Within rev-vdW-DF2, Al(N(CH₃)₂)F₂ adsorbate on NiAl(110) with mixed Al/Ni termination is found to have a ZPE change on adsorption of 0.03 eV, a net Bader charge of the adsorbate of -0.34 e, a ΔΦ (after minus before adsorption) at one adsorbate per 0.94 nm² of -0.08 eV and a harmonic ν_max of the adsorbate of 3007 cm⁻¹. Within rev-vdW-DF2, Al/Ir-terminated IrAl(110) with adsorbed Ir(CH₂CHCH₂)₃ is found to have a ZPE change on adsorption of 0 eV, a net Bader charge of the adsorbate of 0.30 e, a ΔΦ (after minus before adsorption) at one adsorbate per 1.79 nm² of -1.41 eV and a harmonic ν_max of the adsorbate of 3122 cm⁻¹. Within rev-vdW-DF2, CH₃CHNH adsorbed on the Rh(111) surface is found to have a ZPE change on adsorption of 0.03 eV, a net Bader charge of the adsorbate of -0.26 e, a ΔΦ (after minus before adsorption) at one adsorbate per 1.01 nm² of -0.70 eV and a harmonic ν_max of the adsorbate of 3300 cm⁻¹. Al(CH3)2Cp adsorbed on Al-terminated θ-CuAl2(001) was studied in rev-vdW-DF2, where its ZPE change on adsorption equals -0.04 eV, its net Bader charge of the adsorbate equals -1.64 e, its ΔΦ (after minus before adsorption) at one adsorbate per 1.46 nm² equals -0.29 eV and its harmonic ν_max of the adsorbate equals 3081 cm⁻¹. AlF₃ adsorbed at the Al-terminated γ-TiAl(110) surface was studied in rev-vdW-DF2, where its ZPE change on adsorption equals 0.01 eV, its net Bader charge of the adsorbate equals -1.16 e, its ΔΦ (after minus before adsorption) at one adsorbate per 1.37 nm² equals 0.57 eV and its harmonic ν_max of the adsorbate equals 770 cm⁻¹. the Co(2,4-pentanedionate)2 surface species on (0001)-oriented cobalt (acac: acetylacetonate) was studied in rev-vdW-DF2, where its ZPE change on adsorption equals -0.09 eV, its net Bader charge of the adsorbate equals -1.15 e, its ΔΦ (after minus before adsorption) at one adsorbate per 1.33 nm² equals -1.23 eV and its harmonic ν_max of the adsorbate equals 3043 cm⁻¹. Within rev-vdW-DF2, HfI₃/HfSi(210) (Si termination, lattice parameters b < c < a) is found to have a ZPE change on adsorption of 0.02 eV, a net Bader charge of the adsorbate of -0.16 e, a ΔΦ (after minus before adsorption) at one adsorbate per 1.07 nm² of -0.13 eV and a harmonic ν_max of the adsorbate of 167 cm⁻¹. Al(EtCp)(CH3)2 adsorbed on Al/Co-terminated CoAl(110) was studied in rev-vdW-DF2 (remark: some starts fell apart, so it may be short-lived), where its ZPE change on adsorption equals -0.02 eV, its net Bader charge of the adsorbate equals -0.68 e, its ΔΦ (after minus before adsorption) at one adsorbate per 1.6 nm² equals -0.66 eV and its harmonic ν_max of the adsorbate equals 3032 cm⁻¹. Ni(iPr-amd)2 adsorbed on Ni/Si-terminated NiSi(111) (iPr-amd: N,N'-diisopropylacetamidinate) was studied in rev-vdW-DF2, where its ZPE change on adsorption equals 0.01 eV, its net Bader charge of the adsorbate equals -1.38 e, its ΔΦ (after minus before adsorption) at one adsorbate per 1.54 nm² equals -1.35 eV and its harmonic ν_max of the adsorbate equals 3050 cm⁻¹. SiCl₃CH₃ adsorbed on the (110) facet of Mo₅Si₃ with Si as the terminating layer was studied in rev-vdW-DF2, where its ZPE change on adsorption equals 0.01 eV, its net Bader charge of the adsorbate equals -0.05 e, its ΔΦ (after minus before adsorption) at one adsorbate per 1.01 nm² equals 0.02 eV and its harmonic ν_max of the adsorbate equals 3034 cm⁻¹. Within rev-vdW-DF2, CH3 adsorbed on Si-terminated PtSi(011) (axes b < a < c) is found to have a ZPE change on adsorption of 0.17 eV, a net Bader charge of the adsorbate of -0.61 e, a ΔΦ (after minus before adsorption) at one adsorbate per 1.58 nm² of -0.18 eV and a harmonic ν_max of the adsorbate of 3026 cm⁻¹. Within rev-vdW-DF2, CH₃ on Mo/N-terminated β-Mo₂N(001) is found to have a ZPE change on adsorption of 0.11 eV, a net Bader charge of the adsorbate of -0.46 e, a ΔΦ (after minus before adsorption) at one adsorbate per 1.08 nm² of -0.10 eV and a harmonic ν_max of the adsorbate of 2989 cm⁻¹. Within rev-vdW-DF2, Al(N(CH3)2)2I adsorbed on Al/Sc-terminated Al3Sc(111) (remark: some starts fell apart, so it may be short-lived) is found to have a ZPE change on adsorption of 0.04 eV, a net Bader charge of the adsorbate of -0.77 e, a ΔΦ (after minus before adsorption) at one adsorbate per 1.16 nm² of -0.23 eV and a harmonic ν_max of the adsorbate of 3034 cm⁻¹. Cl adatom on Si/Ti-terminated Ti₅Si₃(0001) was studied in rev-vdW-DF2 (remark: the program warned about an electronic state), where its ZPE change on adsorption equals 0.04 eV, its net Bader charge of the adsorbate equals -0.73 e, its ΔΦ (after minus before adsorption) at one adsorbate per 1.44 nm² equals -0.01 eV and its harmonic ν_max of the adsorbate equals 214 cm⁻¹. Within rev-vdW-DF2, adsorbed C₂H₄ on silicon-terminated MoSi₂(10-11) (hexagonal polymorph) is found to have a ZPE change on adsorption of 0.07 eV, a net Bader charge of the adsorbate of -1.15 e, a ΔΦ (after minus before adsorption) at one adsorbate per 1.07 nm² of -0.50 eV and a harmonic ν_max of the adsorbate of 3001 cm⁻¹. O₂ adsorbed on the Ru(0001) surface was studied in rev-vdW-DF2 (remark: some starts fell apart, so it may be short-lived), where its ZPE change on adsorption equals 0.03 eV, its net Bader charge of the adsorbate equals -0.70 e, its ΔΦ (after minus before adsorption) at one adsorbate per 1.02 nm² equals 0.48 eV and its harmonic ν_max of the adsorbate equals 1015 cm⁻¹. cyclo[C(CH2CH3)(SiH3)CHCHCHCH] adsorbed on Co/Si-terminated CoSi2(110) was studied in rev-vdW-DF2, where its ZPE change on adsorption equals -0.05 eV, its net Bader charge of the adsorbate equals -0.36 e, its ΔΦ (after minus before adsorption) at one adsorbate per 1.21 nm² equals -0.79 eV and its harmonic ν_max of the adsorbate equals 3109 cm⁻¹. Within rev-vdW-DF2, Zn(C₂H₅)₂ adsorbed on the Ir(111) surface (remark: some starts fell apart, so it may be short-lived) is found to have a ZPE change on adsorption of -0.03 eV, a net Bader charge of the adsorbate of 0.27 e, a ΔΦ (after minus before adsorption) at one adsorbate per 1.03 nm² of -1.30 eV and a harmonic ν_max of the adsorbate of 2981 cm⁻¹. Within rev-vdW-DF2, SiH2Cl2 adsorbed on Mo(111) (remark: some starts fell apart, so it may be short-lived) is found to have a ZPE change on adsorption of -0.06 eV, a net Bader charge of the adsorbate of -0.85 e, a ΔΦ (after minus before adsorption) at one adsorbate per 1.2 nm² of 0.48 eV and a harmonic ν_max of the adsorbate of 1384 cm⁻¹. SiI₃OCH₃ adsorbed on the (10-12) facet of NbSi₂ with Si as the terminating layer was studied in rev-vdW-DF2, where its ZPE change on adsorption equals 0.01 eV, its net Bader charge of the adsorbate equals -0.03 e, its ΔΦ (after minus before adsorption) at one adsorbate per 1.53 nm² equals -0.52 eV and its harmonic ν_max of the adsorbate equals 3035 cm⁻¹. CH3I adsorbed on Si-terminated IrSi(011) (axes b < a < c) was studied in rev-vdW-DF2, where its ZPE change on adsorption equals 0.01 eV, its net Bader charge of the adsorbate equals 0.13 e, its ΔΦ (after minus before adsorption) at one adsorbate per 1.57 nm² equals -0.47 eV and its harmonic ν_max of the adsorbate equals 3103 cm⁻¹. Within rev-vdW-DF2, TiI₃/TiSi(210) (Si termination, lattice parameters b < c < a) is found to have a ZPE change on adsorption of 0.02 eV, a net Bader charge of the adsorbate of -0.28 e, a ΔΦ (after minus before adsorption) at one adsorbate per 0.97 nm² of -0.08 eV and a harmonic ν_max of the adsorbate of 259 cm⁻¹. Pt(acac)2 adsorbed on Pt(111) (acac: acetylacetonate) was studied in rev-vdW-DF2, where its ZPE change on adsorption equals -0.02 eV, its net Bader charge of the adsorbate equals 0.56 e, its ΔΦ (after minus before adsorption) at one adsorbate per 1.69 nm² equals -1.54 eV and its harmonic ν_max of the adsorbate equals 3040 cm⁻¹. SiO adsorbed on the (10-12) facet of TaSi₂ with Si as the terminating layer was studied in rev-vdW-DF2, where its ZPE change on adsorption equals 0.04 eV, its net Bader charge of the adsorbate equals -1.02 e, its ΔΦ (after minus before adsorption) at one adsorbate per 1.53 nm² equals -0.03 eV and its harmonic ν_max of the adsorbate equals 529 cm⁻¹.